Simulation summary

hcp Ru (10-12)[1-210] symmetric tilt grain boundary containing Hf, one impurity atom per 0.69 nm² | r²SCAN (remark: this method missed its lab check) | solute segregation energy to the lowest-energy site from a substitutional site in bulk Ru (negative if bound): -0.87 eV